Task: estimate the OFR2 result for a (110)-oriented intermetallic Li8Pb3 surface (C2/m) (8.1 Å thick).
Answer: work function φ 3.71 eV

Task: estimate the r2SCAN result for the calcium phosphide CaP3 (C2/m).
Answer: V/N 20.3 Å³ per atom

Task: estimate the r2SCAN+D4 result for the (100) surface of Cd3Zn2S5 (C2) (17.9 Å film).
Answer: VBM depth below vacuum 6.24 eV

Q: What does r2SCAN give for a (010)-oriented Cl1 Gd1 O3 Se1 surface (Pnma) (3.5 Å thick)?
A: The surface energy γ is 0.48 J m-2.

Q: What does r2SCAN+rVV10 give for a two-dimensional (2D) nanosheet of Ge1 Sc1 Se3 (Cmc21) (1-layer slab)?
A: The cleavage energy Ecl is 0.28 J m-2.

Task: estimate the PBEsol result for Cs4Rb4TeSe3 (I4mm) (remark: doubtful).
Answer: hole effective mass (harmonic mean over directions) 2.195 m0

Task: estimate the HSE06 result for the strontium magnesium germanide SrMgGe3 (Cmcm) (remark: doubtful: it includes the strain energy of another functional's geometry).
Answer: E_f -0.30 eV per atom

Task: estimate the HSE06 result for an Ag atom occupying a Bi lattice site in Bi2 Ge3 O9 (P63/m) (1 of 4 replaced).
Answer: substitution energy E_sub 5.93 eV

Task: estimate the PBEsol result for La2 O1 Se2 (Cmc21).
Answer: B0 69 GPa

Task: estimate the r2SCAN result for Fe substituting for Co (site 1 of 4) in V2MnCo9 (P4/mmm) (11.1% Fe) (remark: doubtful).
Answer: density of states within about 0.4 eV of the Fermi energy 0.886 states/eV per atom, spin polarization around the Fermi energy -55.52 %, net μ_spin per cell 13.03 μB and max. atomic spin moment ms 3.195 μB

Q: What does HISS give for the (100) surface of ZrTi2GeO8 (Cmm2) (9.7 Å film)?
A: The computed minimum direct energy gap is 3.715 eV.

Q: What does r2SCAN give for a S atom occupying a N lattice site in iron gallium nitride Fe6Ga2N (P4/mmm) (1 of 4 replaced)?
A: The density of states within about 0.4 eV of the Fermi energy is 0.564 states/eV per atom, the spin polarization around the Fermi energy is -51.98 %, the net μ_spin per cell is 59.97 μB and the max. atomic spin moment ms is 2.788 μB.

Q: What does r2SCAN give for a (110)-oriented ordered Mg0.8Zn0.2Ag surface (P4/mmm) (4.6 Å thick)?
A: The average nearest-neighbour interatomic distance is 2.778 Å, the z_max − z_min of the slab's atomic positions is 2.721 Å and the closest atom–atom distance is 2.749 Å.

Task: estimate the HSE06 result for a (100)-oriented intermetallic FePt2Ni surface (I-4m2) (3.7 Å thick).
Answer: density of states within about 0.2 eV of the Fermi energy 0.370 states/eV per atom and max. atomic spin moment ms 3.543 μB

Task: estimate the HSE06 result for a (11-20)-oriented ordered Mg0.25Cd0.5Hg0.25Te surface (R3m) (6.9 Å thick).
Answer: computed minimum direct energy gap 2.153 eV

Q: What does r2SCAN give for a neutral Hf vacancy (site 1 of 2) in Hf2ZrNbN4 (Pmm2) (32-atom cell, from the pure elements) (remark: doubtful)?
A: The energy of formation is 2.03 eV.

Task: estimate the PBEsol result for the (11-20) surface of LaPtBi (P63mc) (4.7 Å film).
Answer: VBM depth below vacuum 3.89 eV

Task: estimate the HSE06 result for the (100) surface of CaZn2AlSi (I-4m2) (4.0 Å film).
Answer: work function φ 4.37 eV

Q: What does r2SCAN give for the (11-20) surface plane of calcium silver sulfide CaAg2S2 (P-3m1) (8.3 Å thick)?
A: The surface energy γ is 0.68 J m-2.

Task: estimate the HSE06 result for a (110)-oriented Heusler MnPd2Sn surface (4.5 Å thick).
Answer: work function φ 4.25 eV

Task: estimate the HISS result for a vanadium atom occupying a Zr lattice site in ordered Zr0.5Ti0.5Te2 (P2/m) (1 of 4 replaced).
Answer: net μ_spin per cell 1.996 μB and max. atomic spin moment ms 2.101 μB

Task: estimate the HSE06 result for a (010)-oriented intermetallic CaAuIn2 surface (Cmcm) (10.8 Å thick).
Answer: work function φ 3.20 eV

Task: estimate the HSE06 result for the nickel indium carbide Ni6In2C (P4/mmm).
Answer: density of states within about 0.4 eV of the Fermi energy 0.432 states/eV per atom

Q: What does HSE06 give for ordered Ba0.5Ca0.5AgTeF (P4mm)?
A: The computed E_gap is 2.17 eV.